* OsCoSr₂O₆ (space group I4/m, tetragonal), neutral cobalt vacancy defect (VCo), 40-atom supercell: r²SCAN average outward movement of the atoms coordinating the defect site 0.133 Å, largest host-atom relaxation distance 0.158 Å
* Hf2Zr2Al3 (space group Cmmm), neutral Al-on-Hf antisite, 28-atom cell: r²SCAN average outward movement of the atoms coordinating the defect site -0.001 Å, largest host-atom relaxation distance 0.075 Å